Simulation summary

adsorbate-free MgO(100), band of the rock of CH3 bonded to Mg and Si (mixed with the rock of CH3 bonded to Si; the higher in wavenumber of 2 such; one mode per cell) at the reacting site after the step SiMe3(NMe2) → SiMe3* + NMe2*, cell area 1.4 nm²
functional: r²SCAN+rVV10
remark: the product may have lower forms
contrib. of named motion to band: 48 %

OH-terminated monoclinic HfO2(001) (7.6 bridging OH nm⁻²), band of the antisymmetric Hf-O stretch of OH bonded to two Hf (mixed with the bend of OH bonded to two Hf; symmetric Hf-O stretch of OH bonded to two Hf; 3 modes per cell) at the reacting site before the step O-H* + MoO2Cl2 → O-MoO2Cl* + HCl, cell area 1.1 nm²
functional: r²SCAN+rVV10
remark: less sure, as it couples to atoms that were held
contrib. of named motion to band: 45 %

β-Si3N4(0001) with 6.0 NH2/nm² and 6.0 NH/nm², band of the antisymmetric Si-C stretch of CH3 bonded to Si (mixed with the rock of CH3 bonded to Si; 2 modes per cell) at the reacting site after the step N-H* + SiMe3Cl → N-SiMe3* + HCl, cell area 1.5 nm²
functional: r²SCAN+rVV10
remark: the product may have lower forms; less sure, as it couples to atoms that were held
contrib. of named motion to band: 45 %

bare Ru(0001) surface, band of the bend of CH bonded to two C and Ru (mixed with the C-C stretch of CH bonded to two C and Ru; the 4th highest in wavenumber of 6 such; one mode per cell) at the reacting site before the step C5H5* → C5H4* + H* (earlier: Cp is adsorbed alone), cell area 1.0 nm²
functional: r²SCAN+rVV10
contrib. of named motion to band: 44 %

Si(100)-(2×1)-H phase with all dimers doubly occupied as H–Si–Si–H, band of the wag of H bonded to two B (mixed with the motion of the slab's own bonds; Si-B stretch of BH bonded to B and Si; the lower in wavenumber of 2 such; one mode per cell) at the reacting site after the step Si-H* + B2H6 → Si-B2H5* + H2, cell area 1.2 nm²
functional: r²SCAN+rVV10
remark: the product may have lower forms
contrib. of named motion to band: 37 %

Q³ α-cristobalite SiO2(101) surface (4.9 SiOH nm⁻²), band of the rock of CH2 bonded to C and N (mixed with the rock of CH3 bonded to C; the higher in wavenumber of 2 such; one mode per cell) at the reacting site after the step O-SiMe3* + SiH2(NEt2)2 → O-SiH2(NEt2)* + SiMe3(NEt2) (earlier: SiMe3(NMe2) binds at O-H and loses NMe2 as HNMe2), cell area 1.6 nm²
functional: r²SCAN+rVV10
remark: the product may have lower forms
contrib. of named motion to band: 42 %

bare Cu(100) surface, band of the antisymmetric deformation of CH3 bonded to Si (mixed with the antisymmetric deformation of CH3 bonded to N; umbrella of CH3 bonded to N; 7 modes per cell) at the reacting site after the step SiMe3(NMe2) → SiMe3* + NMe2*, cell area 1.0 nm²
functional: r²SCAN+rVV10
remark: the product may have lower forms
contrib. of named motion to band: 76 %

Ir(111), with a quarter layer of O in fcc hollows (2×2), band of the bend of CH bonded to two C, Ir and Pt (mixed with the C-C stretch of CH bonded to two C and Pt; C-C stretch of CH2 bonded to C and Ir; the highest in wavenumber of 4 such; one mode per cell) at the reacting site after the step Pt(MeCp)Me3 → C9H15Pt* + H* (Pt(MeCp)Me3 dissociates at a C-H bond of the ring's methyl), 1.0 nm² cell
functional: r²SCAN+rVV10
remark: the product may have lower forms
contrib. of named motion to band: 35 %

2×1-reconstructed (100) face of germanium with each row consisting of identically oriented OH–Ge–Ge–H dimers, band of the bend of OH bonded to Ge (the higher in wavenumber of 2 such; one mode per cell) at the reacting site after the step O-H* + Hf(NEtMe)4 → O-Hf(NEtMe)3* + HNEtMe, cell area 1.3 nm²
functional: r²SCAN+rVV10
remark: the product may have lower forms
contrib. of named motion to band: 53 %

bare Al(111) surface, band of the bend of CH bonded to two C (mixed with the C-C stretch of CH bonded to two C; bend of CH bonded to two C and Ru; the 3rd highest in wavenumber of 6 such; one mode per cell) at the reacting site after the step RuCp2 → Ru(C5H5)* + C5H5*, cell area 1.1 nm²
functional: r²SCAN+rVV10
remark: the product may have lower forms
contrib. of named motion to band: 52 %

hydroxylated α-Al2O3(0001) with a bridging OH density of 15.3 nm⁻², band of the bend of OH bonded to two Al and Hf (the lower in wavenumber of 2 such; 2 modes per cell) at the reacting site after the step O-H* + HfBr4 → O-HfBr3* + HBr, cell area 1.4 nm²
functional: r²SCAN+rVV10
remark: the product may have lower forms
contrib. of named motion to band: 78 %

bare (110) surface of rutile SnO2, band of the skeletal bend at Sn bonded to six O (mixed with the Hf-O stretch of O bonded to Hf and three Sn; skeletal bend at Hf bonded to three Cl and three O; one mode per cell) at the reacting site after the step HfCl4 → HfCl3* + Cl*, cell area 1.3 nm²
functional: r²SCAN+rVV10
remark: the product may have lower forms; less sure, as it couples to atoms that were held
contrib. of named motion to band: 33 %